With r2SCAN meta-GGA, we obtain for Ag incorporated on the Si sublattice in HfSiO4 in I4_1/amd a Bader charge of the Ag atom in charge state +1 of 1.18 e, a Bader charge of the Ag atom in charge state 0 of 1.32 e, a Bader charge of the Ag atom in charge state -1 of 1.21 e, a Bader charge of the Ag atom in charge state -2 of 0.98 e and a Bader charge of the Ag atom in charge state -3 of 0.61 e.